Computed values

Q: What does rev-vdW-DF2//r2SCAN+rVV10 give for ethanethiol adsorbed on clean MgO(100) (molecular adsorption, coverage 0.71 nm⁻²) (remark: not checked against measurements)?
A: The adsorption energy, defined as E(adsorbate/surface) − E(surface) − E(free adsorbate) is -0.44 eV.